Compound, System, Theory, Remark, Result
hydroxyl-covered wurtzite-type ZnO(0001) bearing 5.6 bridge-bonded OH groups per square nanometer, "surface Zn atom (bonded to 4 O; 1.3 Å below the adsorbate-free surface's top heavy atom; one of 3 alike) beside intact adsorbed Si2H6, at a coverage of 0.92/nm²", PBEsol ΔSCF on r²SCAN+rVV10 geometries, "its lab check passed, but had no case like this; the slab has an unscreened polarization field; the slab's own field lowers the top's lines by roughly 0.2 eV against the substrate's; its calibration, in a metal, may not carry over; at best metastable, as a reacted form is lower; a bond of the surface opens", "core-level Zn 2p3/2 binding energy (from the vacuum level of the adsorbate-free surface, calibrated to one measured line) 1024.61 eV"
(101) face of alpha-cristobalite SiO2 carrying 4.9 hydroxyls per square nanometre as single silanols, "Zn atom (in C6H18SbSi2Zn; bonded to Sb, and to O of the surface) of the adsorbed product of the step O-ZnCl* + Sb(SiMe3)3 → O-Zn(Sb(SiMe3)2)* + SiMe3Cl (earlier: ZnCl2 binds at O-H and loses Cl as HCl), at a coverage of 0.61/nm²", HSE06 ΔSCF on r²SCAN+rVV10 geometries, "its lab check passed, but had no case like this; its calibration, in a metal, may not carry over; the product may have lower forms; less sure, as electrons probably drifted into a level that the hole pulls down", "core-level Zn 2p3/2 binding energy (from the vacuum level of the adsorbate-free surface, calibrated to one measured line) 1027.94 eV"
am-Al2O3 with a surface OH concentration of 7.2 per nm², "Zn atom (in C2H5Zn; bonded to C, and to 2 O of the surface) of the adsorbed product of the step O-H* + ZnEt2 → O-ZnEt* + C2H6, at a coverage of 0.90/nm²", HSE06 ΔSCF on r²SCAN+rVV10 geometries, "its lab check passed, but had no case like this; one small patch, and a learned potential made the glass; the surface is metastable, as it has a lower form; its calibration, in a metal, may not carry over; the product may have lower forms", "core-level Zn 2p3/2 binding energy (from the vacuum level of the adsorbate-free surface, calibrated to one measured line) 1027.75 eV"
"SH/H-terminated Ge(100)-(2×1) (one of each per dimer, all SH on the same side of the dimer row)", "Zn atom (in C2H5Zn; bonded to C, and to 2 S of the surface) of the adsorbed product of the step S-H* + ZnEt2 → S-ZnEt* + C2H6, at a coverage of 0.78/nm²", r²SCAN ΔSCF on r²SCAN+rVV10 geometries, "its lab check passed, but had no case like this; its calibration, in a metal, may not carry over; the product may have lower forms", "core-level Zn 2p3/2 binding energy (from the vacuum level of the adsorbate-free surface, calibrated to one measured line) 1026.92 eV"
Ru(0001)-(2×2) with 0.25 ML of O in hcp sites, "Zn atom (in CH3Zn; bonded to C, and to 3 Ru of the surface) of reacted ZnMe2 (split into CH3Zn (on Ru) and CH3 (on Ru)), at a coverage of 0.99/nm²", PBEsol ΔSCF on r²SCAN+rVV10 geometries, "its lab check passed, but had no case like this; its calibration, in a metal, may not carry over; other products may be lower", "core-level Zn 2p3/2 binding energy (from the Fermi level, calibrated to one measured line) 1021.05 eV"
"hydroxylated monoclinic ZrO2(-111), with 2.3 terminal OH, 2.3 bridging OH and 2.3 H2O per nm²", "Zn atom (in C2H5Zn; bonded to C, and to 3 O of the surface) of the adsorbed product of the step O-H* + ZnEt2 → O-ZnEt* + C2H6, coverage 0.75 per nm²", r²SCAN ΔSCF on r²SCAN+rVV10 geometries, "its lab check passed, but had no case like this; its calibration, in a metal, may not carry over; the product may have lower forms", "core-level Zn 2p3/2 binding energy (from the vacuum level of the adsorbate-free surface, calibrated to one measured line) 1026.14 eV"